formula	symmetry	system	functional	remark	result
cubic Mg2YAg	F-43m	(1 1 0) facet, 9.9 Å thick film	r²SCAN+D3(BJ)+SOC	-	E_vac − E_F 3.45 eV
trigonal ScAl2Si2	P-3m1	Mn substituting for Sc, doped with 7.14% manganese	DFT-PBEsol	-	spin polarization around the Fermi energy -4.45 %; net spin magnetic moment per cell 3.995 μ_B; max. atomic spin moment m_s 3.748 μ_B
Rb2NiBr5	I4mm	(100) surface, 11.1 Å film	DFT-PBEsol	-	conduction band minimum below the vacuum level 5.56 eV
orthorhombic TiNi2Cu	Pmmn	(0 0 1) facet, 8.7 Å thick film	DFT-HSE06	-	calculated VBM–CBM gap 0.00 eV
hexagonal Mg3PdGa2Al3	P-62m	(10-10) facet, 17.8 Å thick film	DFT-HSE06	-	mean density of states in a window of roughly ±0.2 eV centred on E_F 0.301 states/eV per atom
monoclinic Fe10Co12AlIn	C2/m	-	DFT-PBEsol	-	atomic volume 11.3 Å3/atom
trigonal Ba3SrTa2O9	P-3m1	Rb substituting for Ba (12-fold site), doped with 11.1% rubidium	DFT-PBEsol	-	net spin magnetic moment per cell 1 μ_B; max. atomic spin moment m_s 0.110 μ_B
hexagonal Hf2GaC	P6_3/mmc	-	BEEF-vdW	doubtful: it includes the strain energy of another functional's geometry	heat of formation -0.78 eV per atom
hexagonal ZrPdAs	P6_3/mmc	Y substituting for Zr (site 1 of 2), 1/16 substitution	DFT-HSE06	doubtful: it includes the strain energy of another functional's geometry	substitutional energy -1.21 eV
tetragonal MgZr	P4/nmm	(1 1 0) facet, 10.8 Å thick film	DFT-PBEsol	-	mean density of states in a window of roughly ±0.2 eV centred on E_F 1.084 states/eV per atom
tetragonal Fe2Co2Ni	I4mm	(1 0 0) facet, 6.1 Å thick film	HSEsol	doubtful: the run may have ended in a false, metastable or unconverged electronic or spin state	E_vac − E_F 4.04 eV
tetragonal ordered Zr2.5Ti0.5Zn2	P4/mmm	neutral vacancy on the Ti sublattice, calculated in a cell of 40 atoms	DFT-PBEsol	-	mean density of states in a window of roughly ±0.4 eV centred on E_F 0.865 states/eV per atom
triclinic In4Al2P5Sb	P1	Sn substituting for P (site 4 of 5), 1/10 substitution	DFT (LDA)	doubtful: the moment doesn't fit the electron count, so bands are partly filled on this k-mesh	net spin magnetic moment per cell 0.548 μ_B; max. atomic spin moment m_s 0.213 μ_B
hexagonal La6IrSn2	P-62m	-	PET-OMat-S (machine-learned potential)	-	lowest zone-centre optic mode frequency (negative when imaginary) 39.13 cm-1
monoclinic Ga4Al3As7	C2	neutral interstitial O atom, 28-atom cell, chemical potentials of the pure elements	DFT-PBEsol	-	formation enthalpy -1.76 eV
MgScGa	P31m	neutral Mg vacancy, 27-atom cell, from the pure elements	DFT-r2SCAN	-	formation enthalpy 1.62 eV
monoclinic ordered GeS0.375Te0.625	Pm	neutral antisite Ge on the Te sublattice (site 1 of 5), 32-atom cell, chemical potentials of the pure elements	DFT-HSE06	doubtful: it includes the strain energy of another functional's geometry	formation enthalpy 1.34 eV
monoclinic Sn3GeS4Se4	Pm	isolated sheet, 2-layer	HSE06+D3	-	energy of cleavage 0.23 J m⁻²
monoclinic TbHO2	-	(0 1 0) facet, 7.3 Å thick film	DFT-HSE06	-	magnetization M 1.50 μ_B/atom
cubic HgTl	Pm-3m	(1 1 0) facet, 8.0 Å thick film	DFT-HSE06	doubtful	E_vac − E_F 3.79 eV
cubic ScPdCuSn	F-43m	Al substituting for Sn, 1/8 substitution	OFR2	doubtful: it includes the strain energy of another functional's geometry	substitutional energy -0.24 eV
Ca4Al6O13	I-43m	Pb substituting for Al, 1 in 12	DFT-r2SCAN	-	net spin magnetic moment per cell 1 μ_B; max. atomic spin moment m_s 0.161 μ_B
rhombohedral SrMgNiGa	R3m	-	MS-PBEl	doubtful: it includes the strain energy of another functional's geometry	heat of formation -0.21 eV per atom
rhombohedral Cd6ZnS2Se5	R3m	neutral vacancy on the Cd sublattice (site 1 of 6), 42-atom cell, chemical potentials of the pure elements	DFT (LDA)	doubtful: it includes the strain energy of another functional's geometry	formation enthalpy 3.49 eV